Simulation summary

We ran HSE06 ΔSCF on r2SCAN geometries on Al on Sc's site next to F on O's site in cubic Sc2O3 in Ia-3 (charge -1, on the Sc site with 6 O at 2.12 Å, atom: Al with 5 O at 1.87 to 1.97 Å and 1 F at 1.94 Å, part of the defect) (remark: such values missed their lab check, which had only other elements) and found that its ΔEB(Al 2p) relative to Al_Sc (q = 0) is -0.06 eV.
When an Al atom (bonded to 5 O at 1.75 to 2.06 Å; 2.1 Å from the defect's centre; 5.1 Å into the amorphous Al2O3 from the interface) at an O vacancy (charge +2; 4.3 Å into the amorphous Al2O3 from the interface) in a stack of amorphous InGaZnO4 with an amorphous Al2O3 overlayer is calculated with HSE06 ΔSCF (remark: atoms' shifts narrowly missed their lab check; one small model of the interface; includes a wider rearrangement of the stack; the frozen core made Al's shifts 12% off in test molecules), the Al 2p binding energy shift with respect to the same atom without the defect is 1.05 eV.
We ran PBEsol ΔSCF on r2SCAN geometries on Al on Si's site next to interstitial C in 4H-SiC in P63mc (4H polytype, charge -1, on the Si site with 4 C at 1.88 to 1.89 Å and the C site with 4 Si at 1.88 to 1.90 Å, atom: Al with 5 C at 1.95 to 2.12 Å, part of the defect) (remark: such values missed their lab check, which had only other elements) and found that its ΔEB(Al 2p) relative to Al_Si (q = -1) is 0.64 eV.
When an Al atom (bonded to 5 O at 1.85 to 1.91 Å; 2.4 Å from the defect's centre; 0.7 Å into the amorphous Al2O3 from the interface) at an O vacancy (charge +2; 0.4 Å into the amorphous Al2O3 from the interface) in a stack of amorphous In3GaZn2O8 with an amorphous Al2O3 overlayer is calculated with HSE06 ΔSCF (remark: atoms' shifts narrowly missed their lab check; one small model of the interface; includes a wider rearrangement of the stack; the frozen core made Al's shifts 12% off in test molecules), the Al 2p binding energy shift with respect to the same atom without the defect is 0.54 eV.
When Li incorporated on the Al sublattice complexed with C incorporated on the N sublattice (LiAl–CN) in aluminium nitride (AlN) (charge -1, atom: Al with 3 N at 1.87 to 1.93 Å and 1 C at 1.93 Å, 1.9 Å from the defect) is calculated with HSE06 ΔSCF on r2SCAN geometries (remark: such values missed their lab check, which had only other elements), the binding-energy shift of the Al 2p photoemission peak from its position in the defect-free material is -0.73 eV.
We ran PBEsol ΔSCF on HSE06 geometries on an Al atom (bonded to 4 N at 1.87 to 1.91 Å; 2.3 Å from the defect's centre; 0.9 Å into the Al0.25Ga0.75N from the interface at the N face (000-1) of GaN) at interstitial H (charge +1; 2.3 Å into the Al0.25Ga0.75N from the interface at the N face (000-1) of GaN) in a stack of Al0.25Ga0.75N/GaN(0001) with the Al0.25Ga0.75N coherently strained to the substrate (remark: atoms' shifts narrowly missed their lab check; one small model of the interface; the alloy is an ordered stand-in; the frozen core made Al's shifts 12% off in test molecules) and found that its Al 2p binding energy shift with respect to the same atom without the defect is 0.34 eV, its initial-state term of ΔEB(Al 2p) relative to the same atom in the defect-free model is 0.32 eV and its final-state (screening) contribution to the Al 2p binding energy shift relative to the same atom in the defect-free structure is 0.02 eV.
We ran HSE06 ΔSCF on an Al atom (bonded to 5 O at 1.81 to 2.00 Å; 2.7 Å from the defect's centre; 0.2 Å into the amorphous Al2O3 from the interface) at an O vacancy (charge +2; 0.5 Å into the amorphous HfO2 from the interface) in a stack of amorphous Al2O3 with an amorphous HfO2 overlayer (remark: atoms' shifts narrowly missed their lab check; one small model of the interface; includes a wider rearrangement of the stack; atoms move off their sites; the frozen core made Al's shifts 12% off in test molecules) and found that its Al 2p chemical shift from the average binding energy in the bulk-like region of the amorphous Al2O3 in the absence of the defect is 0.78 eV.
We ran r2SCAN ΔSCF on Ge incorporated on the Al sublattice complexed with C incorporated on the Al sublattice (GeAl–CAl) in α-aluminium oxide (charge 0, atom: Al with 6 O at 1.86 to 2.19 Å and 1 C at 2.10 Å, 2.1 Å from the defect) (remark: such values missed their lab check, which had only other elements) and found that its binding-energy shift of the Al 2p photoemission peak from its position in the defect-free material is -0.16 eV, its initial-state term of ΔEB(Al 2p) (defective minus perfect crystal) is -0.01 eV and its final-state contribution to the Al 2p core-level shift relative to the perfect crystal is -0.15 eV.
We ran PBEsol ΔSCF on r2SCAN geometries on La incorporated on the Zr sublattice complexed with Al incorporated on the Zr sublattice (LaZr–AlZr) in hafnium zirconate (HfZrO4) in Pc (polar orthorhombic phase, Hf and Zr in alternate (001) planes, charge -2, atom: Al with 5 O at 1.83 to 2.12 Å, part of the defect) (remark: such values missed their lab check, which had only other elements) and found that its ΔEB(Al 2p) relative to Al_Hf (q = -1) is -0.20 eV.
When H at an interstitial site complexed with Si incorporated on the Al sublattice (H_i–Si_Al) in rhombohedral lanthanum aluminum oxide (charge 0, atom: Al with 1 H at 1.82 Å and 6 O at 1.86 to 2.34 Å, 1.8 Å from the defect) is calculated with PBEsol ΔSCF on r2SCAN geometries (remark: such values missed their lab check, which had only other elements), the binding-energy shift of the Al 2p photoemission peak from its position in the defect-free material is 0.12 eV.
When an Al atom (bonded to 4 N at 1.87 to 1.93 Å; 2.0 Å from the defect's centre; 3.1 Å into the Al0.25Ga0.75N from the interface at the N face (000-1) of Al0.25Ga0.75N) at interstitial H (charge +1; 5.1 Å into the Al0.25Ga0.75N from the interface at the N face (000-1) of Al0.25Ga0.75N) in a stack of Si3N4 on the polar faces of Al0.25Ga0.75N is calculated with PBEsol ΔSCF on HSE06 geometries (remark: atoms' shifts narrowly missed their lab check; one small model of the interface; the frozen core made Al's shifts 12% off in test molecules), the Al 2p binding energy shift with respect to the same atom without the defect is 0.39 eV, the initial-state term of ΔEB(Al 2p) relative to the same atom in the defect-free model is 0.42 eV and the final-state (screening) contribution to the Al 2p binding energy shift relative to the same atom in the defect-free structure is -0.03 eV.
We ran PBEsol ΔSCF on HSE06 geometries on an Al atom (bonded to 5 O at 1.81 to 2.11 Å; 2.0 Å from the defect's centre; 2.5 Å into the amorphous Al2O3 from the interface) at an O vacancy (charge 0; 1.9 Å into the amorphous Al2O3 from the interface) in a stack of amorphous InGa3Zn2O8 with an amorphous Al2O3 overlayer (remark: atoms' shifts narrowly missed their lab check; one small model of the interface; the frozen core made Al's shifts 12% off in test molecules) and found that its Al 2p binding energy shift with respect to the same atom without the defect is 0.55 eV, its initial-state term of ΔEB(Al 2p) relative to the same atom in the defect-free model is 0.84 eV and its final-state (screening) contribution to the Al 2p binding energy shift relative to the same atom in the defect-free structure is -0.29 eV.
We ran r2SCAN ΔSCF on HSE06 geometries on an Al atom (bonded to 5 O at 1.74 to 2.03 Å; 3.8 Å from the defect's centre; 1.4 Å into the amorphous Al2O3 from the interface) at an O vacancy with 2 N in place of 2 O beside it (charge +4; 0.9 Å into the amorphous Al2O3 from the interface) in a stack of amorphous Al2O3 on bixbyite In2O3(001) (remark: atoms' shifts narrowly missed their lab check; one small model of the interface; includes a wider rearrangement of the stack; atoms move off their sites; the frozen core made Al's shifts 12% off in test molecules) and found that its Al 2p binding energy shift with respect to the same atom without the defect is 1.34 eV.
When an Al atom (bonded to 1 H at 1.69 Å and 3 O at 1.77 to 1.78 Å; bonded to the added H; 0.5 Å into the amorphous Al2O3 from the interface) at an O vacancy with added 2 H (charge +2; 0.6 Å into the amorphous Al2O3 from the interface) in a stack of a-Al2O3/β-Ga2O3(-201) is calculated with PBEsol ΔSCF on HSE06 geometries (remark: atoms' shifts narrowly missed their lab check; one small model of the interface; the glass has partly ordered; atoms move off their sites; the frozen core made Al's shifts 12% off in test molecules), the Al 2p chemical shift from the average binding energy in the bulk-like region of the amorphous Al2O3 in the absence of the defect is 0.67 eV, the Al 2p core-level shift in the initial-state approximation, relative to the average for atoms inside the amorphous Al2O3 in the absence of the defect is 0.99 eV and the final-state contribution to the Al 2p core-level shift relative to the mean line inside defect-free amorphous Al2O3 is -0.32 eV.
When an Al atom (bonded to 3 O at 1.71 to 1.86 Å and 1 S at 2.23 Å; bonded to the added S; 2.1 Å into the amorphous Al2O3 from the interface) at S on O's site (charge 0; 1.0 Å into the amorphous Al2O3 from the interface) in a stack of amorphous Al2O3 on monolayer MoS2 is calculated with r2SCAN ΔSCF on HSE06+D3(BJ) geometries (remark: atoms' shifts narrowly missed their lab check; one small model of the interface; the frozen core made Al's shifts 12% off in test molecules), the Al 2p chemical shift from the average binding energy in the bulk-like region of the amorphous Al2O3 in the absence of the defect is -0.92 eV.
We ran HSE06 ΔSCF on r2SCAN geometries on Al on Ga's site next to interstitial Be in wurtzite GaN in P63mc (charge +2, atom: Al with 4 N at 1.83 to 1.95 Å and 1 Be at 2.24 Å, part of the defect) (remark: such values missed their lab check, which had only other elements) and found that its ΔEB(Al 2p) relative to Al_Ga (q = 0) is 1.19 eV.
We ran HSE06 ΔSCF on an Al atom (bonded to 4 O at 1.75 to 1.79 Å; 3.2 Å from the defect's centre; 1.7 Å into the amorphous Al2O3 from the interface) at a Si dangling bond (backed by two Si and one O) with P in place of the Si (charge -1; spin moment 1 μB; 0.8 Å into the Si from the interface) in a stack of Al2O3 film on the Si(001) substrate (remark: atoms' shifts narrowly missed their lab check; one small model of the interface; the mean of any spin-split line; includes a wider rearrangement of the stack; the frozen core made Al's shifts 12% off in test molecules) and found that its Al 2p binding energy shift with respect to the same atom without the defect is -0.46 eV.
When an Al atom (bonded to 3 O at 1.76 to 1.78 Å and 1 N at 1.89 Å; bonded to the added N; 5.2 Å into the amorphous Al2O3 from the interface) at an O vacancy with added N (charge +1; 5.3 Å into the amorphous Al2O3 from the interface) in a stack of amorphous InGaZn4O7 with an amorphous Al2O3 overlayer is calculated with PBEsol ΔSCF on HSE06 geometries (remark: atoms' shifts narrowly missed their lab check; one small model of the interface; the frozen core made Al's shifts 12% off in test molecules), the Al 2p binding energy shift with respect to the same atom without the defect is 0.07 eV, the initial-state term of ΔEB(Al 2p) relative to the same atom in the defect-free model is 0.18 eV and the final-state (screening) contribution to the Al 2p binding energy shift relative to the same atom in the defect-free structure is -0.11 eV.
When Ge incorporated on the Y sublattice complexed with Al incorporated on the Y sublattice (GeY–AlY) in bixbyite yttrium(III) oxide (charge +1, on the Y site with 6 O at 2.28 Å and the Y site with 6 O at 2.25 to 2.33 Å, atom: Al with 5 O at 1.84 to 2.05 Å, part of the defect) is calculated with PBEsol ΔSCF on r2SCAN geometries (remark: such values missed their lab check, which had only other elements), the ΔEB(Al 2p) relative to Al_Y (q = 0) is 0.19 eV.
We ran r2SCAN ΔSCF on Be incorporated on the Ga sublattice complexed with Al incorporated on the Ga sublattice (BeGa–AlGa) in monoclinic gallia (charge -1, on the Ga site with 6 O at 1.94 to 2.07 Å and the Ga site with 4 O at 1.84 to 1.87 Å, atom: Al with 6 O at 1.87 to 1.99 Å, part of the defect) (remark: such values missed their lab check, which had only other elements) and found that its ΔEB(Al 2p) relative to Al_Ga (q = 0) is -0.40 eV, its initial-state component of the Al 2p XPS chemical shift, referenced to aluminum substituting for gallium in the 0 charge state is -0.39 eV and its Al 2p XPS shift due to final-state effects (referenced to aluminum substituting for gallium in the 0 charge state) is -0.01 eV.